interstitial Ga near the interface of amorphous Al2O3 on amorphous InGaZn4O7, 6.7 Å into the amorphous InGaZn4O7 from interface 2, bonded to 5 O at charge +3 by HISS (remark: one site in one model; shallow levels aren't counted; includes a wider rearrangement of the stack; the defect moves or rebonds away from this site) -> equilibrium charge state over the entire bandgap of amorphous InGaZn4O7 3 e
lithium interstitial near the heterointerface of an amorphous HfO2 film on amorphous InGaZn4O7, 1.6 Å into the amorphous InGaZn4O7 from interface 2, bonded to 4 O + 1 Zn at charge +1 by HSE06 hybrid DFT (remark: one site in one model; shallow levels aren't counted; includes a wider rearrangement of the stack) -> equilibrium charge state over the entire bandgap of amorphous InGaZn4O7 1 e